Simulation summary

C₁₂H₁₈N₈O₂ (P1̄); r2SCAN+rVV10; mean atoms-in-molecules (AIM) basin volume for C: 8.4 Å³; mean atoms-in-molecules (AIM) basin volume for H: 4.3 Å³; mean atoms-in-molecules (AIM) basin volume for O: 15.4 Å³; mean atoms-in-molecules (AIM) basin volume for N: 18.0 Å³
Mg₅Ni₆Al (Immm); r2SCAN; mean atoms-in-molecules (AIM) basin volume for Mg: 5.3 Å³; mean atoms-in-molecules (AIM) basin volume for Ni: 21.1 Å³; mean atoms-in-molecules (AIM) basin volume for Al: 7.6 Å³
Ba₅Si₂N₆ (C2/m); r2SCAN; mean atoms-in-molecules (AIM) basin volume for Ba: 25.4 Å³; mean atoms-in-molecules (AIM) basin volume for Si: 3.8 Å³; mean atoms-in-molecules (AIM) basin volume for N: 18.8 Å³
Ni2RuAl3 (P4/mmm); r2SCAN; mean atoms-in-molecules (AIM) basin volume for Ni: 17.3 Å³; mean atoms-in-molecules (AIM) basin volume for Ru: 22.4 Å³; mean atoms-in-molecules (AIM) basin volume for Al: 5.6 Å³
Y₃Mn₃S₈ (R3̄m); r2SCAN; mean atoms-in-molecules (AIM) basin volume for Y: 14.1 Å³; mean atoms-in-molecules (AIM) basin volume for Mn: 13.6 Å³; mean atoms-in-molecules (AIM) basin volume for S: 29.9 Å³
K₂CrNpSe₄ (P2/m); r2SCAN+rVV10; mean atoms-in-molecules (AIM) basin volume for K: 21.3 Å³; mean atoms-in-molecules (AIM) basin volume for Cr: 12.2 Å³; mean atoms-in-molecules (AIM) basin volume for Np: 21.3 Å³; mean atoms-in-molecules (AIM) basin volume for Se: 34.7 Å³
Mg30ZnFeO32 (P4/mmm); r2SCAN+U; mean atoms-in-molecules (AIM) basin volume for Mg: 4.5 Å³; mean atoms-in-molecules (AIM) basin volume for Zn: 8.5 Å³; mean atoms-in-molecules (AIM) basin volume for Fe: 8.9 Å³; mean atoms-in-molecules (AIM) basin volume for O: 14.0 Å³
PaPt₃ (P6₃/mmc); r2SCAN; mean atoms-in-molecules (AIM) basin volume for Pa: 16.9 Å³; mean atoms-in-molecules (AIM) basin volume for Pt: 18.4 Å³
Ca₈Pt₂In (C2/m); r2SCAN; mean atoms-in-molecules (AIM) basin volume for Ca: 18.8 Å³; mean atoms-in-molecules (AIM) basin volume for Pt: 59.1 Å³; mean atoms-in-molecules (AIM) basin volume for In: 70.8 Å³
Ti3Rh2Sn3 (P-62m); r2SCAN; mean atoms-in-molecules (AIM) basin volume for Ti: 10.8 Å³; mean atoms-in-molecules (AIM) basin volume for Rh: 20.5 Å³; mean atoms-in-molecules (AIM) basin volume for Sn: 23.0 Å³
BaHgSn₂Cl₈ (P1̄); r2SCAN+rVV10; mean atoms-in-molecules (AIM) basin volume for Ba: 28.2 Å³; mean atoms-in-molecules (AIM) basin volume for Hg: 23.0 Å³; mean atoms-in-molecules (AIM) basin volume for Sn: 25.2 Å³; mean atoms-in-molecules (AIM) basin volume for Cl: 30.7 Å³
LaMnRhSi2 (I-4m2); r2SCAN; mean atoms-in-molecules (AIM) basin volume for La: 20.5 Å³; mean atoms-in-molecules (AIM) basin volume for Mn: 12.8 Å³; mean atoms-in-molecules (AIM) basin volume for Rh: 20.2 Å³; mean atoms-in-molecules (AIM) basin volume for Si: 17.7 Å³